Calculated properties

* Bi12HfO20 (I23): r2SCAN, harmonic lowest optical phonon frequency ω_opt(Γ) in r2SCAN (< 0 if imaginary) 42 cm⁻¹, r2SCAN wavenumber of the highest optical mode at Γ excluding the non-analytical term 696 cm⁻¹, ω_min at cell-doubling q-points (r2SCAN, negative if imaginary) 28 cm⁻¹, largest-magnitude imaginary frequency in the r2SCAN phonon spectrum (shown as negative, 0 if none) 0 cm⁻¹, r²SCAN maximum phonon frequency ω_max 696 cm⁻¹, phonon DOS centroid (r2SCAN) 259 cm⁻¹
* Li₃Ti₃Ta₅Ir₈Si₈ (Amm2): r2SCAN, harmonic lowest optical phonon frequency ω_opt(Γ) in r2SCAN (< 0 if imaginary) 83 cm⁻¹, r2SCAN wavenumber of the highest optical mode at Γ excluding the non-analytical term 483 cm⁻¹, ω_min at cell-doubling q-points (r2SCAN, negative if imaginary) 45 cm⁻¹, largest-magnitude imaginary frequency in the r2SCAN phonon spectrum (shown as negative, 0 if none) 0 cm⁻¹, r²SCAN maximum phonon frequency ω_max 489 cm⁻¹, phonon DOS centroid (r2SCAN) 243 cm⁻¹
* VW (Pm-3m): r2SCAN, harmonic lowest optical phonon frequency ω_opt(Γ) in r2SCAN (< 0 if imaginary) 286 cm⁻¹, r2SCAN wavenumber of the highest optical mode at Γ excluding the non-analytical term 286 cm⁻¹, ω_min at cell-doubling q-points (r2SCAN, negative if imaginary) 110 cm⁻¹, largest-magnitude imaginary frequency in the r2SCAN phonon spectrum (shown as negative, 0 if none) 0 cm⁻¹, r²SCAN maximum phonon frequency ω_max 331 cm⁻¹, phonon DOS centroid (r2SCAN) 205 cm⁻¹
* RbV₄O₁₀ (C2/m): r2SCAN, harmonic lowest optical phonon frequency ω_opt(Γ) in r2SCAN (< 0 if imaginary) 64 cm⁻¹, r2SCAN wavenumber of the highest optical mode at Γ excluding the non-analytical term 1080 cm⁻¹, ω_min at cell-doubling q-points (r2SCAN, negative if imaginary) 29 cm⁻¹, largest-magnitude imaginary frequency in the r2SCAN phonon spectrum (shown as negative, 0 if none) 0 cm⁻¹, r²SCAN maximum phonon frequency ω_max 1080 cm⁻¹, phonon DOS centroid (r2SCAN) 376 cm⁻¹